compound & symmetry & functional & electron-phonon coupling constant λ \\
\hline
tetragonal Y4SiSb2Br & I4/mmm, no. 139 & linear response in PBEsol & 0.23 \\
rhombohedral Sc2Ti3CN4 & R-3m, no. 166 & linear response in PBEsol & 0.36 \\
AuCu3-type ThSn3 & Pm-3m & linear response in r2SCAN & 0.76 \\
tetragonal LiTi2In3 & P4/mmm, no. 123 & linear response in PBEsol & 0.29 \\
hexagonal Ti2Ta2Cu3 & P6/mmm, no. 191 & linear response in PBEsol & 0.60 \\
hexagonal Ti5Ge3 & P6_3/mcm, no. 193 & linear response in r2SCAN & 0.26 \\
Nb3H & I-4m2 & linear response in PBEsol & 0.63 \\
hexagonal LaCl & P6_3/mmc, no. 194 & linear response in PBEsol & 0.28 \\